Computed values

| compound | space group | system | method | remark | result |
|---|---|---|---|---|---|
| CO₂ | Pnma, #62 | at p = 1 GPa | rev-vdW-DF2 | doubtful: the pseudopotential, basis or grid may have caused an error | lowest q = 0 optical phonon frequency ν_opt (minus sign if imaginary) 161.4 1/cm |
| Ag₅Pt₄Ni | Pmmm, #47 | - | MACE-MPA-0 (machine-learned potential) | - | lowest q = 0 optical phonon frequency ν_opt (minus sign if imaginary) 19.72 1/cm |
| PtTa₂O₆ | P4₂/mnm, #136 | - | PET-OMat-S (machine-learned potential) | - | lowest q = 0 optical phonon frequency ν_opt (minus sign if imaginary) 54.84 1/cm |
| ErB2C | Pmma | - | PET-OMat-S (machine-learned potential) | - | lowest q = 0 optical phonon frequency ν_opt (minus sign if imaginary) 116.7 1/cm |
| Cd₅HgSSe₅ | R3, #146 | - | PET-MAD-S 1.6 (machine-learned potential) | - | lowest q = 0 optical phonon frequency ν_opt (minus sign if imaginary) 28.03 1/cm |
| Ca₃TeO₆ | R3̄, #148 | - | PBEsol | - | lowest q = 0 optical phonon frequency ν_opt (minus sign if imaginary) 138.2 1/cm; average ε_∞ 3.673; zero-frequency electronic refractive index (directional average) 1.917; birefringence (n_e − n_o) 0.003 |
| hcp Cu | - | (0001) biaxial strain, ε = +3% | MACE-MPA-0 (machine-learned potential) | - | lowest q = 0 optical phonon frequency ν_opt (minus sign if imaginary) 113.5 1/cm |
| NbS₂ | - | free-standing 2D crystal, ε_yy = +2%, other strain components zero, y in-plane and ⊥ shortest lattice vector | WC | - | lowest q = 0 optical phonon frequency ν_opt (minus sign if imaginary) 205.7 1/cm |